| crystal | space group | system | functional | remark | γ<sub>surf</sub> [J/m^2] |
|---|---|---|---|---|---|
| (001) PtSeTe surface | P2<sub>1</sub>/m | 13.6 Å thick | DFT-r2SCAN | doubtful: it includes the strain energy of another functional's geometry | 0.68 |
| (11-20) BaSbAsO<sub>6</sub> surface | P312 | 7.7 Å thick | MACE-MPA-0 (machine-learned potential) | - | 0.77 |
| (100) Pb<sub>5</sub>S<sub>2</sub>Se<sub>3</sub> surface | Immm | 8.5 Å thick | PET-OMat-S (machine-learned potential) | - | 0.24 |
| (100) Ag<sub>3</sub>PTe<sub>4</sub> surface | Pmn2<sub>1</sub> | 8.7 Å thick | DFT-r2SCAN | - | 0.21 |
| (100) MgCoGe surface | P4/nmm | 9.6 Å thick | r2SCAN+rVV10 | - | 1.71 |
| (100) BaAuAgGe<sub>2</sub> surface | I-4m2 | 4.6 Å thick | DFT-HSE06 | doubtful: it includes the strain energy of another functional's geometry | 0.71 |
| (110) TiNi<sub>4</sub> surface | I4/m | 7.9 Å thick | WC | doubtful: it includes the strain energy of another functional's geometry | 2.91 |
| (110) Ti<sub>4</sub>Ru<sub>5</sub>Ge surface | P4/mmm | 8.6 Å thick | DFT-HSE06 | doubtful: it includes the strain energy of another functional's geometry | 2.59 |
| (001) ScAlN<sub>2</sub> surface | P4/nmm | 8.4 Å thick | DFT-PBEsol | - | 1.07 |
| (110) Co<sub>3</sub>CuAl<sub>4</sub> surface | P4/mmm | 4.0 Å thick | DFT-HSE06 | doubtful: it includes the strain energy of another functional's geometry | 2.23 |
| Ca3CuIn3Si2 | P-62m | (10-10) surface, 6.2 Å film | PET-OMat-S (machine-learned potential) | - | 0.86 |
| (110) Zr<sub>2</sub>AuAg surface | P4/mmm | 4.3 Å thick | HSEsol+SOC | doubtful: it includes the strain energy of another functional's geometry | 1.58 |
| (11-20) KHBr<sub>2</sub> surface | P6<sub>3</sub>/mmc | 10.2 Å thick | r2SCAN+rVV10 | - | 0.15 |
| β-CsBiS2 | P21/c | (001) surface, 10.8 Å film | DFT-PBEsol | - | 0.24 |
| (010) La<sub>2</sub>AlSi surface | Amm2 | 6.7 Å thick | DFT-HSE06 | doubtful: it includes the strain energy of another functional's geometry | 1.20 |
| (110) MgW<sub>4</sub>Ir<sub>5</sub> surface | P4/mmm | 5.9 Å thick | HISS | doubtful: it includes the strain energy of another functional's geometry | 3.64 |
| (100) BaCo<sub>2</sub>B<sub>2</sub> surface | I4/mmm | 12.6 Å thick | r2SCAN+rVV10 | - | 2.06 |
| (11-20) La<sub>6</sub>Co<sub>2</sub>Pd surface | P-31m | 10.4 Å thick | DFT-PBEsol | - | 0.90 |
| (110) ZrIr<sub>2</sub>Zn surface | Fm-3m | 8.9 Å thick | r2SCAN+SOC | - | 2.07 |
| SnGe2SeTe2 | Cm | (010) surface, 8.4 Å film | optB86b-vdW | doubtful: it includes the strain energy of another functional's geometry | 0.36 |
| (11-20) AlTiSiN surface | P6<sub>3</sub>mc | 5.7 Å thick | DFT-PBEsol | doubtful: the cells may differ in a second way, such as a distortion that only some of them made, so their differences needn't come from the stated change | 0.97 |
| (100) CsZnInP<sub>2</sub> surface | C2/m | 13.3 Å thick | DFT-PBEsol | - | 0.45 |
| Au6Cu7 | R-3m | (10-11) surface, 4.2 Å film | DFT-r2SCAN | - | 1.23 |
| (11-20) Co<sub>2</sub>NiCu surface | R3m | 3.7 Å thick | DFT-r2SCAN | doubtful: it includes the strain energy of another functional's geometry | 2.36 |
| (010) Ca<sub>4</sub>AgCuN<sub>2</sub> surface | Amm2 | 5.3 Å thick | HISS | doubtful: it includes the strain energy of another functional's geometry | 1.23 |
| (11-20) Y<sub>4</sub>SeS<sub>2</sub> surface | R-3m | 9.6 Å thick | DFT-PBEsol | - | 1.15 |
| (11-20) Rb<sub>2</sub>NaIrBr<sub>6</sub> surface | P-3m1 | 11.0 Å thick | MS0 | doubtful: it includes the strain energy of another functional's geometry | 0.14 |
| AuCoS2 | R-3m | (11-20) surface, 10.0 Å film | GAM | doubtful: it includes the strain energy of another functional's geometry | 0.48 |
| (110) lithium cadmium borate surface | P-1 | 4.4 Å thick | DFT-r2SCAN | - | 0.86 |
| Cu2SiSe4 | I-42m | (101) surface, 4.7 Å film | vdW-DF3-opt1 | doubtful: it includes the strain energy of another functional's geometry | 0.44 |
| GdB2 | P6/mmm | (11-20) surface, 8.2 Å film | DFT-PBEsol | - | 2.04 |
| (11-20) Sc<sub>2</sub>InS surface | R3m | 3.5 Å thick | DFT-r2SCAN | - | 1.11 |